| compound | space group | system | theory | remark | result |
|---|---|---|---|---|---|
| OsSi | Pm-3m, No. 221 | Os_Si | RPBE + dilute-defect thermodynamics with r2SCAN vibrations | not checked against measurements; uses lower magnetic states in which it wasn't relaxed | log10 of the equilibrium concentration per lattice site at 400 °C (stoichiometric crystal) -26.5; log10 of the equilibrium concentration per lattice site at 400 °C (0.2 at.% excess Os) -17.1; log10 of the equilibrium concentration per lattice site at 400 °C (0.2 at.% excess Si) -35.8 |
| Mo5Si3 | I4/mcm, No. 140 | v_Mo, site of multiplicity 16 and site symmetry m.. | RPBE + dilute-defect thermodynamics with r2SCAN vibrations | the same calculation in r2SCAN missed its lab check on diffusion in compounds | log10 of the equilibrium concentration per lattice site at 400 °C (stoichiometric crystal) -12.8; log10 of the equilibrium concentration per lattice site at 400 °C (0.2 at.% excess Mo) -14.8; log10 of the equilibrium concentration per lattice site at 400 °C (0.2 at.% excess Si) -10.4 |